Formula, Symmetry, System, Functional, Remark, Result
rhombohedral Ru₂Ti₅C₃, R3̄m, "neutral ruthenium-on-titanium antisite (Ru_Ti) (site 3 of 3), supercell of 40 atoms", SOGGA, -, N(E) within ~0.4 eV of EF 0.546 states/eV per atom
SnTe2, Pa-3, "(110) surface, 7.9 Å film", DFT (LDA), "doubtful: the cells may differ in a second way, such as a distortion that only some of them made, so their differences needn't come from the stated change", ionization potential (IP) 4.46 eV